First-principles data

crystal, symmetry, case, method, electronic density of states near the Fermi level (within about 0.4 eV) [states/eV per atom], "average in-plane normal stress (+ tensile, − compressive) [GPa]", near-E_F spin polarization [%]
Sr4RuIrO8, C2/m, -3% isotropic strain within the (010) plane, PBEsol, 0.436, -8.817, -0.56